Calculated properties

* amorphous InGaZnO4, Ga atom (bonded to 4 O at 1.80 to 1.92 Å), defect-free, quenched sample 3: r2SCAN with semicore states (remark: such values missed their lab check; a learned potential made the glass) C_Q(⁷¹Ga) -33.7 MHz